First-principles data

When the (001) surface of scandium iridium oxide (Sc2IrO6) (P4_2/mnm, tetragonal) (18.7 Å film) is calculated with HSEsol+SOC (remark: doubtful: it includes the strain energy of another functional's geometry), the surface energy is 1.58 J/m2. When the (10-10) surface of Ba6IrPt intermetallic (R-3, rhombohedral) (11.0 Å film) is calculated with r2SCAN, the surface energy is 0.33 J/m2. When the (10-10) surface of CoAgAl2 intermetallic (P-3m1, trigonal) (9.8 Å film) is calculated with GAM (remark: doubtful: it includes the strain energy of another functional's geometry), the surface energy is 1.66 J/m2. We ran MACE-MPA-0 (machine-learned potential) on the (110) surface of V5MoFe4 intermetallic (P4/mmm, tetragonal) (6.2 Å film) and found that its surface energy is 2.40 J/m2. When the (100) surface of strontium nickel hydride (Sr2NiH5) (I4mm, tetragonal) (10.3 Å film) is calculated with MACE-MPA-0 (machine-learned potential), the surface energy is 0.69 J/m2. We ran EAM (force field) on the (10-10) surface of Ti3W3Al2 intermetallic (R32, rhombohedral) (4.1 Å film) and found that its surface energy is 1.48 J/m2. We ran LAK on the (001) surface of TlCl (thallium chloride) (Fm-3m, cubic) (15.8 Å film) (remark: doubtful: it includes the strain energy of another functional's geometry) and found that its surface energy is 0.14 J/m2. We ran HSE12s on the (010) surface of Nb5Cr intermetallic (Cmmm, orthorhombic) (20.0 Å film) (remark: doubtful: it includes the strain energy of another functional's geometry) and found that its surface energy is 2.22 J/m2. We ran PET-OMat-S (machine-learned potential) on the (100) surface of yttrium nickel copper silicide (YNiCuSi2) (I-4m2, tetragonal) (5.9 Å film) and found that its surface energy is 1.64 J/m2. When the (11-20) surface of Pb2CGe (R3m) (6.1 Å film) is calculated with r2SCAN (remark: doubtful: it includes the strain energy of another functional's geometry), the surface energy is -0.12 J/m2. When the (010) surface of calcium nickel carbide (Ca2NiC2) (P-3m1, trigonal) (8.9 Å film) is calculated with PET-OMat-S (machine-learned potential), the surface energy is 0.52 J/m2. When the (100) surface of Ag2In3 intermetallic (C2/m, monoclinic) (9.0 Å film) is calculated with HISS (remark: doubtful: it includes the strain energy of another functional's geometry), the surface energy is 0.42 J/m2. We ran PBEsol on the (110) surface of hafnium zirconium carbide (Hf4ZrC5) (I4/m, tetragonal) (15.5 Å film) and found that its surface energy is 2.95 J/m2. We ran MACE-MPA-0 (machine-learned potential) on the (101) surface of TaCu5 intermetallic (P4/mmm, tetragonal) (7.8 Å film) and found that its surface energy is 1.57 J/m2. We ran PET-MAD-S 1.6 (machine-learned potential) on the (110) surface of Zr4PdAu intermetallic (P4/mmm, tetragonal) (9.3 Å film) and found that its surface energy is 1.82 J/m2. We ran BEEF-vdW on the (001) surface of EuH2 (europium(II) hydride) (Pnma, orthorhombic) (3.5 Å film) (remark: doubtful: it includes the strain energy of another functional's geometry) and found that its surface energy is 0.69 J/m2. We ran N12 on the (110) surface of Pd4Ag intermetallic (Immm, orthorhombic) (9.0 Å film) (remark: doubtful: it includes the strain energy of another functional's geometry) and found that its surface energy is 1.34 J/m2. When the (100) surface of Ca2CuO3 (dicalcium cuprate) (Immm, orthorhombic) (6.5 Å film) is calculated with SevenNet-0 (machine-learned potential), the surface energy is 1.11 J/m2. We ran r2SCAN on the (010) surface of palladium selenide (Pd2Se3) (Pbcn, orthorhombic) (13.0 Å film) and found that its surface energy is 0.61 J/m2. When the (11-20) surface of francium chromium selenide (FrCrSe2) (R3m, rhombohedral) (3.9 Å film) is calculated with r2SCAN, the surface energy is 0.18 J/m2. When the (11-20) surface of ScPtSn (P63mc) (9.0 Å film) is calculated with PBEsol, the surface energy is 1.48 J/m2. We ran HSE06 on the (10-10) surface of Ti2NiAl3 intermetallic (P6_3/mmc, hexagonal) (13.2 Å film) (remark: doubtful: it includes the strain energy of another functional's geometry) and found that its surface energy is 1.82 J/m2. We ran optB86b-vdW on the (010) surface of Pt5Ni (Cmmm) (17.4 Å film) (remark: doubtful: it includes the strain energy of another functional's geometry) and found that its surface energy is 2.15 J/m2. When the (001) surface of BaScCuTe3 (P21/m) (9.2 Å film) is calculated with AM05 (remark: doubtful: it includes the strain energy of another functional's geometry), the surface energy is 0.33 J/m2.